Simulation summary

wurtzite OZn (space group P63mc, no. 186), vanadium on the Zn site, net charge +2, electron spin 1/2, roughly Cs local symmetry / DD-PBE0 on HSE06 geometries / total net spin on oxygen atoms 0.04 electrons / total net spin on vanadium atoms 0.94 electrons / total net spin on zinc atoms 0.02 electrons
α-quartz O2Si, V_O defect, q = -1, S = 1/2, approximately C1 symmetry / PBEsol on HSE06 geometries (remark: a lower, rearranged state exists) / total net spin on oxygen atoms 0.34 electrons / total net spin on silicon atoms 0.66 electrons